Simulation summary

[r2SCAN meta-GGA] MgPbBaN₆Ge₆O₆ (R3, rhombohedral): hole eff. mass (directional harmonic avg.) = 2.360 m0, ΔE_mix vs. R3̄ Ba₂MgN₆Ge₆O₆ and R3̄ Pb₂MgN₆Ge₆O₆ = 2.990 meV per atom
[r2SCAN+rVV10] Pt₃Hf₂S₇Se₃ (Cm, monoclinic) (remark: doubtful: it includes the strain energy of another functional's geometry): ΔH_f = -0.93 eV/atom
[r2SCAN meta-GGA] ordered In₀.₅Ga₀.₅F₃ (R3̄, rhombohedral): atomic volume = 13.0 A^3/atom
[r2SCAN meta-GGA] InAlBSb3 (Imm2): atomic volume = 27.2 A^3/atom
[HSE06 hybrid DFT] Ta2CrSe6 (C2/m), sheet, 2 layers: magnetization M = 0.28 Bohr magnetons per atom
[BEEF-vdW] Cu₃Ni₄Co₅ (Cm, monoclinic): calculated bandgap energy = 0.00 eV
[r2SCAN+SOC] TaVC₂ (P3, trigonal), neutral native carbon interstitial (Cᵢ), 36-atom supercell, referenced to the pure elements (remark: doubtful: it includes the strain energy of another functional's geometry): formation enthalpy = -0.27 eV
[mTASK] InRhF6 (R-3): calculated largest gap near E_F = 2.619 eV, calculated HOMO-LUMO gap = 2.619 eV
[r2SCAN+D3(BJ)-ATM] Zn₂AgAu₂Sr (P3̄m1, trigonal), neutral gold antisite on the silver site (AuAg), 36-atom supercell, referenced to the pure elements (remark: doubtful: it includes the strain energy of another functional's geometry): formation enthalpy = -0.23 eV
[DFT-LDA] BiBa₃NaO₆ (R3̄c, rhombohedral), substitutional fluorine impurity at the oxygen site (FO), 1 in every 24 substituted: total spin moment per cell = 0.999 Bohr magnetons, maximum local spin moment = 0.173 Bohr magnetons
[SevenNet-l3i5 (machine-learned potential)] BaAg2GeSe2S2 (Fmm2): ΔH_f = -0.75 eV/atom
[HSE06 hybrid DFT] tetragonal yttrium dicarbide (I4/mmm, tetragonal), substitutional phosphorus impurity at the carbon site (PC), 1 in every 16 substituted: substitution energy E_sub = 0.56 eV
[MACE-MPA-0 (machine-learned potential)] Ir₅CrMo₂ (Amm2, orthorhombic), neutral chromium antisite on the molybdenum site (CrMo) (next to 2 Cr, 8 Ir and 2 Mo), 32-atom supercell, referenced to the pure elements: formation enthalpy = 0.19 eV
[SevenNet-0+D3(BJ) (machine-learned potential)] Ga₂InTe₃, neutral tellurium vacancy (VTe) (site 6 of 6) in a sheet, 36-atom supercell, referenced to the pure elements: formation enthalpy = 1.05 eV
[PET-MAD-S 1.6 (machine-learned potential)] Al₃CuZr₃Si₂ (P6̄2m, hexagonal), (101̄0) face, slab thickness = 11.6 Å: surface energy = 1.77 J/m²
[r2SCAN meta-GGA] ordered Cd₀.₇₅Zn₀.₂₅Te (I4̄2m, tetragonal): atomic volume = 33.2 A^3/atom
[MACE-MPA-0 (machine-learned potential)] TaNb5 (F-43m): ΔH_f = 0.20 eV/atom
[HSE06 hybrid DFT] In₆P₂As₃Sb (P1, triclinic), neutral arsenic antisite on the indium site (AsIn) (site 6 of 6), 24-atom host supercell: calculated HOMO-LUMO gap = 0.000 eV
[DFT-LDA] Fe2Ga2S5 (P-3m1), sheet, 1 layer (remark: not the ground state): magnetization M = 0.80 Bohr magnetons per atom
[DFT (PBEsol)] LuLiS₂ (I4₁/amd, tetragonal): second-order elastic constant C13 = 24.82 GPa, second-order elastic constant C33 = 83.48 GPa, second-order elastic constant C44 = 36.49 GPa, Poisson's ratio (Voigt–Reuss–Hill average) = 0.215, polycrystalline longitudinal sound velocity = 4.716 km s⁻¹, transverse wave speed c_T in a polycrystalline solid = 2.841 km s⁻¹
[DFT-LDA] Cu₂CaAs₂ (P3̄m1, trigonal), (112̄0) face, slab thickness = 4.0 Å: WF = 4.31 eV
[r2SCAN+D3(BJ)-ATM] AcCsTe₂ (R3̄m, rhombohedral), substitutional antimony impurity at the tellurium site (SbTe), doped with 7.14% antimony: total spin moment per cell = 1 Bohr magnetons, maximum local spin moment = 0.547 Bohr magnetons
[r2SCAN+SOC] AgPdBaSb₂ (P4/nmm, tetragonal), neutral barium vacancy (VBa), 30-atom supercell, referenced to the pure elements (remark: doubtful: it includes the strain energy of another functional's geometry): formation enthalpy = 4.30 eV
[HSE06 hybrid DFT] HgP₂ (P4₃2₁2, tetragonal), (1 0 0) face, slab thickness = 7.9 Å: ionization potential = 4.80 eV
[DFT-LDA] rhombohedral yttrium oxychloride, substitutional bromine impurity at the chlorine site (BrCl), 1 in every 8 substituted (remark: doubtful: it includes the strain energy of another functional's geometry): substitution energy E_sub = 0.42 eV
[r2SCAN+rVV10] Zn₃Be₂SSe₄ (I4̄m2, tetragonal), (1 0 0) face, slab thickness = 5.7 Å: calculated bandgap energy = 1.96 eV
[r2SCAN meta-GGA] tetragonal palladium monoxide, neutral oxygen vacancy (VO), supercell of 32 atoms, under oxygen-rich conditions: formation enthalpy = 2.60 eV
[HSE06 hybrid DFT] Ga₂InP₃ (P3m1, trigonal), substitutional cadmium impurity at the gallium site (CdGa) (site 3 of 4), 1 in every 12 substituted (remark: doubtful: it includes the strain energy of another functional's geometry): substitution energy E_sub = 1.70 eV
[MACE-MPA-0 (machine-learned potential)] Sr2Au3Ga6 (P-62m): modulus of rigidity (Hill average) = 21.00 GPa, Hill Young's modulus E_H = 55.93 GPa, second-order elastic constant C11 = 93.59 GPa, second-order elastic constant C12 = 46.50 GPa, second-order elastic constant C13 = 39.84 GPa, second-order elastic constant C33 = 68.37 GPa
[r2SCAN meta-GGA] AgSrTeF (P4/nmm, tetragonal): atomic volume = 22.8 A^3/atom
[r2SCAN0] Ag₂CaSiS₄ (I222, orthorhombic): strong-absorption onset (α = 10 μm⁻¹) = 4.391 eV, reflectance (589 nm) = 16.25 %, RI at 589 nm = 2.350, k (589 nm) = 0.000, RI at 193 nm = 2.776, k (193 nm) = 1.325
[LDA+U] β-lead(IV) oxide (P4₂/mnm, tetragonal), substitutional tantalum impurity at the lead site (TaPb), 1 in every 8 substituted: calculated HOMO-LUMO gap = 0.000 eV